| formula | space group | case | method | remark | result |
|---|---|---|---|---|---|
| Ge₄H | - | freestanding sheet, bromine replacing the outermost hydrogen | r2SCAN | - | electron affinity χ 5.4 eV |
| tetragonal tungsten disilicide | I4/mmm, tetragonal | (1 1 0) slab, thickness t = 6.8 Å | PBE | doubtful: it includes the strain energy of another functional's geometry | surface energy 2.3 J m⁻² |